Computed values

Formula  Symmetry  System  Functional  Remark  Electron band mass [m0]  experiment
CsPbAs  R3m  -  LAK  -  0.98  -
Al2S2Te  I41md  -  DFT-PBEsol  -  0.37  -
Zn2NaCsAsP  P4mm  superlattice with a 1 + 1 repeat  DFT-r2SCAN  -  0.25  -
SnAlBaH  P3m1  -  DFT-r2SCAN  -  0.35  -
CaO  -  -  DFT-HSE06  -  0.54  CaO (phase not stated): electron mass 0.5 m_e (700 K, Hall mobility)
Na2SrSeS  P-3m1  4 + 4 superlattice  DFT-HSE06  -  0.26  -
Ga4TeSeS2  P3m1  superlattice with a 1 + 1 repeat  rev-vdW-DF2  doubtful: the gap is so narrow that the bands may be inverted  0.13  -
Sn2In2SrBaH2  Pc  superlattice with a 2 + 2 repeat  DFT-r2SCAN  doubtful  0.25  -
MgAs2  I4122  -  DFT-PBEsol  -  0.12  -
CuBa2As  Fm-3m  -  DFT-PBEsol  doubtful: the gap is so narrow that the bands may be inverted  0.12  -
RbKH2S2O6  P-1  2 + 2 superlattice  DFT-r2SCAN  -  1.48  -
CaAsH  R3m  -  DFT-r2SCAN  -  0.36  -
Rb2HfF4Br2  C2/m  -  WC  -  3.38  -
ZnCd5SeSTe4  P3m1  1 + 1 superlattice  DFT-r2SCAN  -  0.11  -
SiGeO4  I-4  3 + 3 superlattice  DFT-r2SCAN  -  0.68  -
RbBaP  F-43m  -  DFT-HSE06  -  0.26  -